According to PBE, a dielectric stack of 1.8 nm HfO2 over 0.4 nm SiO2 topped with TiN and containing 1 capping-plane aluminum and 3 oxygen-plane nitrogen atoms has an interfacial separation energy of 7.03 J m-2. According to PBEsol, the Zr3Si5/Si interface with 1/3 ML Ga in plane 2 and a doping concentration of 3 × 10²⁰ cm⁻³ has an interfacial separation energy of 2.71 J m-2. At the PBE level, MoC on the HfO2/SiO2 bilayer dielectric (2.2 nm/1 nm) with 4 titanium atom(s) at the contact plane and 2 scandium atom(s) at the cap plane shows an interfacial separation energy of 5.54 J m-2. At the PBE level, CoSi2 on Si, type B, doped to 3 × 10²⁰ cm⁻³ shows an interfacial separation energy of 2.79 J m-2, a depth of the Fermi level in the slab's own bands of 0.00 eV, a base-10 logarithm of the contact resistivity to n-type material of -9.01 Ω cm² and a log10 of the p-type specific contact resistivity of -8.98 Ω cm². According to PBEsol, the Y3Si5/Si interface with 3/3 ML Ge in plane 1 and a doping concentration of 2.5 × 10²⁰ cm⁻³ has an interfacial separation energy of 2.88 J m-2. According to PBEsol, the TaC-gated stack (high-k: 2.4 nm HfO2, IL: 0.4 nm SiO2) with the O plane co-doped with 2 C and 1 N has an interfacial separation energy of 8.55 J m-2. At the PBEsol level, the WC/HfO2(1.4 nm)/SiO2(0.4 nm) MOS structure whose oxygen plane contains 3 N shows an interfacial separation energy of 7.09 J m-2. At the PBE level, the TiC/HfO2(2.5 nm)/SiO2(0.7 nm) MOS structure whose oxygen and contact planes respectively contain 3 N and 4 Ga shows an interfacial separation energy of 4.61 J m-2.